DFT results

With r2SCAN+U, we obtain for Ra2SrPuO6 (space group P21/c) an abs(m_spin) on Pu (SOC) of 1.94 Bohr magnetons.
With r2SCAN meta-GGA, we obtain for HfTiMoCo (space group F-43m) an abs(m_spin) on Co (SOC) of 0.85 Bohr magnetons.
Calculations on GdOs2 (space group P63/mmc) with r2SCAN meta-GGA yield an abs(m_spin) on Gd (SOC) of 7.07 Bohr magnetons, an abs(m_spin) on Os (SOC) of 0.24 Bohr magnetons and a net μ_spin (SOC) of 6.73 μB per formula unit.
With r2SCAN meta-GGA, we obtain for Rb2KPuF6 (space group P21/c) an abs(m_spin) on Pu (SOC) of 4.21 Bohr magnetons and a net μ_spin (SOC) of 4.86 μB per formula unit.
Calculations on cesium hexabromotungstate(V) (space group R3m) with r2SCAN+U+rVV10 yield an abs(m_spin) on W (SOC) of 0.70 Bohr magnetons and a net μ_spin (SOC) of 0.93 μB per formula unit.
With r2SCAN meta-GGA, we obtain for Sr3Th2UN6 (space group C2/m) an abs(m_spin) on U (SOC) of 0.85 Bohr magnetons.
With r2SCAN+U, we obtain for Ra2MnZrO6 (space group Fm-3m) an abs(m_spin) on Mn (SOC) of 2.70 Bohr magnetons.
Calculations on RbCoSbF6 (space group P3) with r2SCAN+U yield an abs(m_spin) on Co (SOC) of 2.61 Bohr magnetons and a net μ_spin (SOC) of 3.00 μB per formula unit.
Calculations on CrPt8Ga2 (space group C2/m) with r2SCAN meta-GGA yield an abs(m_spin) on Cr (SOC) of 3.13 Bohr magnetons.
Calculations on Cu2MnI4 (space group P-42m) with r2SCAN+U+rVV10 yield an abs(m_spin) on Mn (SOC) of 4.50 Bohr magnetons.
With r2SCAN meta-GGA, we obtain for HfCoAl4 (space group Pmma) an abs(m_spin) on Co (SOC) of 0.27 Bohr magnetons and a net μ_spin (SOC) of 0.47 μB per formula unit.
Calculations on Zr5CoPb3 (space group P63/mcm) with r2SCAN meta-GGA yield an abs(m_spin) on Co (SOC) of 1.34 Bohr magnetons and a net μ_spin (SOC) of 0.46 μB per formula unit.
Calculations on LaAlNpO6 (space group P-31c) with r2SCAN+U yield an abs(m_spin) on Np (SOC) of 0.98 Bohr magnetons and a net μ_spin (SOC) of 0.94 μB per formula unit.
With r2SCAN meta-GGA, we obtain for Sc3WFe8 (space group R3m) an abs(m_spin) on W (SOC) of 0.87 Bohr magnetons, an abs(m_spin) on Fe (SOC) of 2.48 Bohr magnetons and a net μ_spin (SOC) of 14.76 μB per formula unit.
Calculations on PaTe2At2 (space group C2/m) with r2SCAN+rVV10 yield an abs(m_spin) on Pa (SOC) of 0.81 Bohr magnetons.
Calculations on PtRhF6 (space group P-1) with r2SCAN meta-GGA yield an abs(m_spin) on Pt (SOC) of 0.51 Bohr magnetons.